First-principles data

Formula; Symmetry; System; Theory; Volume [Å3/atom]
ordered Zr0.5Ti0.5S2; P-3m1, no. 164; -0.75% biaxial strain parallel to (0001); r2SCAN+D3(BJ); 20.6